* CoPd in P-3m1, (10-10)-oriented surface, 9.1 Å thick film: DFT-HSE06 magnetic moment 1.2 μB per atom
* Co4Pt5Cu in P4/mmm, (110) surface, 7.6 Å film: r2SCAN+rVV10 magnetic moment 1.0 μB per atom
* Fe2PtAl3 in P4/mmm: DFT-r2SCAN magnetic moment 0.1 μB per atom
* FeSnPb2O6 in R3: HSE03 (remark: doubtful: the run may have ended in a false, metastable or unconverged electronic or spin state) magnetic moment 0.2 μB per atom
* Rh2CoNi5Ag4 in P1: DFT-PBEsol magnetic moment 0.5 μB per atom
* FeNb2O6 in C2/m: SCAN+rVV10 magnetic moment 0.4 μB per atom
* MnNi4Si2Ge4 in I-42m: DFT-HSE06 magnetic moment 0.4 μB per atom
* TiVO4 in I-4m2: DFT-PBEsol magnetic moment 0.2 μB per atom